Computed values

* Ag2MgS2 (P21/c): PBEsol density 5.274 g/cm³, mean distance to the nearest neighbour 2.429 Å, lattice constant a 3.691 Å, lattice constant b 7.776 Å, lattice constant c 7.601 Å, β of the conventional cell 118.6 °
* TaO (I-4m2, no. 119): r2SCAN density 12.96 g/cm³, mean distance to the nearest neighbour 2.133 Å, mean distance from the Ta site to its 4 nearest neighbours 2.133 Å
* LuYSrF8 (C2/m, no. 12): HSE06 density 5.764 g/cm³, mean distance to the nearest neighbour 2.273 Å, lattice constant a 9.761 Å, lattice constant b 10.23 Å, lattice constant c 6.887 Å, β of the conventional cell 122.5 °
* Ni2TaZrSi4 (P4mm, no. 99): r2SCAN density 7.237 g/cm³, mean distance to the nearest neighbour 2.459 Å, lattice constant a 3.600 Å, lattice constant c 8.887 Å, mean distance from the Ta site to its 12 nearest neighbours 2.755 Å
* Sc5SnS4 (I4/m): r2SCAN density 4.043 g/cm³, mean distance to the nearest neighbour 2.616 Å, lattice constant a 8.472 Å, lattice constant c 5.398 Å, mean distance from the S site to its 6 nearest neighbours 2.669 Å
* SrHOI (P63mc): HSE06 density 4.194 g/cm³, mean distance to the nearest neighbour 1.899 Å, lattice constant a 4.276 Å, lattice constant c 11.58 Å, mean distance from the I site to its 13 nearest neighbours 3.524 Å
* Pt7Ni2 (P-31m), spins alternating (11-20) planes: PBEsol density 19.33 g/cm³, mean distance to the nearest neighbour 2.648 Å
* Pb4STe3 (R-3m), R3m order with 25% unlike pairs: r2SCAN density 7.910 g/cm³, mean distance to the nearest neighbour 3.171 Å, lattice constant a 4.522 Å, lattice constant c 88.47 Å